First-principles data

Crystal & Space group & Functional & Result \\
\hline
FeLa6Te2 & #189 & r2SCAN+rVV10 & shortest La–Fe distance 2.95 Å; shortest La–Te distance 3.35 Å \\
CuNaCl3 & #2 & r2SCAN+U+rVV10 & total magnetic moment per atom 0.00 μB per atom \\
RuNi2Y3 & #123 & r2SCAN & worst-axis resistivity scaling figure of merit ρ_0 × λ 18.0 ×10⁻¹⁶ Ω m² \\
MnNaSeS & #59 & r2SCAN & VB1–VB2 splitting in the spin channel of the VBM 0.73 eV \\
Pt9Co2Mn & #123 & r2SCAN & Co NQCC (absolute value) 2.85 MHz; position of the highest-frequency peak in the cobalt NQR spectrum 0.611 MHz \\
CuAsO4 & #15 & r2SCAN shifted to the HSE06 gap & calculated optical absorption onset relative to E_g 0.23 eV; direct optical absorption onset E_onset at 10 μm⁻¹ 3.17 eV; coefficient of direct absorption for 589 nm light 0.00 per μm; ideal solar conversion efficiency of a 0.5 micron thick PV cell without phonon-assisted absorption 5.7 % \\
Rh2FeSe4 & #12 & r2SCAN shifted to the HSE06 gap & n(0) 4.73; optical dielectric constant 22.4; real refractive index (589 nm) 4.16; double refraction at long wavelengths 0.375; birefringence at 589 nm 0.917; direct optical absorption onset E_onset at 1 μm⁻¹ 1.06 eV \\
YMo2F11 & Ibam & r2SCAN+U & Néel temperature 17 K; T_MFA 48 K; Weiss constant θ -54 K; width of the magnon spectrum 12 meV; max. magnon speed 4.6 km/s; magnon velocity (minimum) 1.1 km/s \\